Calculated properties

| Compound | Symmetry | Theory | Shear elastic modulus [GPa] | Young's modulus [GPa] | experiment |
|---|---|---|---|---|---|
| ScMg2Rh2 | I4/mmm | DFT-r2SCAN | 52 | 132 | - |
| (CH4)(S8)2 | P-4 | r²SCAN+rVV10 | 6 | 14 | - |
| Ga(OH)2Cl | Cc | DFT-r2SCAN | 20 | 53 | - |
| Rh3Al | I4/mmm | DFT-r2SCAN | 106 | 277 | - |
| NbFeSn | Pnma | DFT-r2SCAN | 58 | 152 | - |
| L10 NiCu | P4/mmm | DFT-r2SCAN | 71 | 189 | Cu0.5Ni0.5 (alloy, Fm-3m): Young's modulus = 200 GPa (film, homogeneous annealed foil, (111) texture, in-plane, microtensile test) |
| Ca3GeSe3S | P21 | r²SCAN+rVV10 | 31 | 76 | - |
| LiSiB6 | Cmce | DFT-r2SCAN | 150 | 347 | - |
| Ca3ReN3 | P6_3/m | DFT-r2SCAN | 34 | 89 | - |
| Y5W6O26 | P-1 | r²SCAN+U | 34 | 89 | - |
| Ba4Zn5As4O3 | I-4m2 | r²SCAN+rVV10 | 38 | 95 | - |
| Ba4MgAu5 | P21/m | DFT-r2SCAN | 13 | 34 | - |
| Zr2NbSi2 | P4/mbm | DFT-r2SCAN | 111 | 270 | - |
| Ir4Ge3B | Pm | DFT-r2SCAN | 92 | 238 | - |
| Al2OTe2 | P-3m1 | r²SCAN+rVV10 | 17 | 42 | - |
| rock-salt SnSe | Fm-3m | r²SCAN+rVV10 | 33 | 83 | SnSe (α, Pnma): shear modulus = 16 GPa, Young's modulus = 39 GPa |